Simulation summary

At the EV93 level, LaBaBS4 (C2/m, No. 12) shows a conduction-band effective mass of 1.07 mₑ.
According to HSE06, ZnSnSe2 (Pmmn, No. 59) has a conduction-band effective mass of 0.34 mₑ.